According to r2SCAN+rVV10, a WSe2 6-layer with stacking sequence AbA/BcB/CaC/BcB/AbA/BcB (stacking sequence read from the bottom up, capital letters denote anions) (remark: not checked against measurements) has a V_2 − V_1 (mean electrostatic potential at each layer's atoms, layers numbered from the bottom) of -41.3 mV, a Δn_e transferred upwards from layer 1 to layer 2 of 1.38 ×10¹² cm⁻², a V_3 − V_2 (mean electrostatic potential at each layer's atoms, layers numbered from the bottom) of -47.9 mV, a Δn_e transferred upwards from layer 2 to layer 3 of 1.47 ×10¹² cm⁻², a V_4 − V_3 (mean electrostatic potential at each layer's atoms, layers numbered from the bottom) of 47.9 mV and a Δn_e transferred upwards from layer 3 to layer 4 of -1.47 ×10¹² cm⁻². According to optB86b-vdW, a stack of α-In2Se3 (fourfold side up), α-In2Se3 (fourfold side down) and α-In2Se3 (fourfold side down) (bottom to top) in AcBbA CaAbC BcCaB stacking (sites lettered from the bottom, anions in capitals) (remark: not checked against measurements; rough, as the gap is nearly or fully closed) has a V_2 − V_1 (mean electrostatic potential at each layer's atoms, layers numbered from the bottom) of 176.0 mV and a V_3 − V_2 (mean electrostatic potential at each layer's atoms, layers numbered from the bottom) of -778.4 mV. At the HSE06 on r2SCAN+rVV10 geometries level, 4-layer GaSe with AbbA CaaC AbbA BaaB stacking (stacking sequence read from the bottom up, capital letters denote anions) (remark: not checked against measurements) shows a V_2 − V_1 (mean electrostatic potential at each layer's atoms, layers numbered from the bottom) of 23.7 mV, a V_3 − V_2 (mean electrostatic potential at each layer's atoms, layers numbered from the bottom) of -16.1 mV and a V_4 − V_3 (mean electrostatic potential at each layer's atoms, layers numbered from the bottom) of -8.4 mV. At the rev-vdW-DF2 with spin-orbit coupling level, a 3-layer stack of α-In2Se3-type In2S3 (fourfold side down) in AbBcA BaAcB AbBcA stacking (stacking sequence read from the bottom up, capital letters denote anions) (remark: not checked against measurements; rough, as the gap is nearly or fully closed) shows a V_2 − V_1 (mean electrostatic potential at each layer's atoms, layers numbered from the bottom) of -742.9 mV and a V_3 − V_2 (mean electrostatic potential at each layer's atoms, layers numbered from the bottom) of -713.9 mV.